With r2SCAN+rVV10, we obtain for thallium arsenic selenide (R3m, No. 160) an avg. Bader vol. (Tl) of 30.0 Å³, an avg. Bader vol. (As) of 21.4 Å³ and an avg. Bader vol. (Se) of 30.0 Å³. With r2SCAN+rVV10, we obtain for ordered Cs₂Te₀.₈S₀.₂ (I4/m, No. 87) an avg. Bader vol. (Cs) of 42.8 Å³, an avg. Bader vol. (Te) of 65.8 Å³ and an avg. Bader vol. (S) of 46.1 Å³. Calculations on UMn₂Tl₃Se₆ (C2/m, No. 12) with r2SCAN+rVV10 yield an avg. Bader vol. (Tl) of 29.0 Å³, an avg. Bader vol. (Mn) of 12.7 Å³, an avg. Bader vol. (U) of 19.6 Å³ and an avg. Bader vol. (Se) of 29.7 Å³. With r2SCAN+rVV10, we obtain for Tl₂Cs₃I₂Br₅ (I4/mmm, No. 139) an avg. Bader vol. (Cs) of 41.6 Å³, an avg. Bader vol. (Tl) of 23.1 Å³, an avg. Bader vol. (I) of 60.0 Å³ and an avg. Bader vol. (Br) of 38.8 Å³. With r2SCAN+U, we obtain for Ni₂P₅O₁₆ (P2/c, No. 13) an avg. Bader vol. (Ni) of 7.1 Å³, an avg. Bader vol. (P) of 2.8 Å³ and an avg. Bader vol. (O) of 15.2 Å³. Calculations on Zn₃Au₈ (C2/m, No. 12) with r2SCAN meta-GGA yield an avg. Bader vol. (Au) of 18.6 Å³ and an avg. Bader vol. (Zn) of 11.2 Å³. With r2SCAN+rVV10, we obtain for Cs₃GeAsSe₅ (P2₁/c, No. 14) an avg. Bader vol. (Cs) of 39.0 Å³, an avg. Bader vol. (Ge) of 15.8 Å³, an avg. Bader vol. (As) of 22.9 Å³ and an avg. Bader vol. (Se) of 39.0 Å³. Calculations on NiTiO3 (P1) with r2SCAN+U yield an avg. Bader vol. (Ni) of 8.8 Å³, an avg. Bader vol. (Ti) of 6.9 Å³ and an avg. Bader vol. (O) of 11.7 Å³. With r2SCAN+rVV10, we obtain for ordered Sr₀.₅Ca₁.₅Ni (C2/m, No. 12) an avg. Bader vol. (Sr) of 27.0 Å³, an avg. Bader vol. (Ca) of 27.4 Å³ and an avg. Bader vol. (Ni) of 36.6 Å³. Calculations on C₁₄H₁₇ClN₂ (P1̄, No. 2) with r2SCAN+rVV10 yield an avg. Bader vol. (C) of 10.6 Å³, an avg. Bader vol. (H) of 5.7 Å³, an avg. Bader vol. (N) of 11.4 Å³ and an avg. Bader vol. (Cl) of 33.7 Å³. Calculations on Pt₄LaB (P6/mmm, No. 191) with r2SCAN meta-GGA yield an avg. Bader vol. (La) of 19.7 Å³, an avg. Bader vol. (Pt) of 18.6 Å³ and an avg. Bader vol. (B) of 6.4 Å³. Calculations on Sr3Mg2Bi4 (C2/m) with r2SCAN+rVV10 yield an avg. Bader vol. (Sr) of 21.9 Å³, an avg. Bader vol. (Mg) of 8.6 Å³ and an avg. Bader vol. (Bi) of 53.9 Å³. With r2SCAN meta-GGA, we obtain for GaSc₂F₉ (P3̄m1, No. 164) an avg. Bader vol. (Sc) of 8.1 Å³, an avg. Bader vol. (Ga) of 6.4 Å³ and an avg. Bader vol. (F) of 16.0 Å³. With r2SCAN+rVV10, we obtain for C₁₃H₁₆O₅ (C2, No. 5) an avg. Bader vol. (C) of 8.6 Å³, an avg. Bader vol. (H) of 5.8 Å³ and an avg. Bader vol. (O) of 14.3 Å³. Calculations on Pt₇ZrGe₂ (I4/mmm, No. 139) with r2SCAN meta-GGA yield an avg. Bader vol. (Zr) of 11.4 Å³, an avg. Bader vol. (Pt) of 18.7 Å³ and an avg. Bader vol. (Ge) of 11.1 Å³. With r2SCAN meta-GGA, we obtain for Al2S3 (Fddd) an avg. Bader vol. (Al) of 4.7 Å³ and an avg. Bader vol. (S) of 26.7 Å³.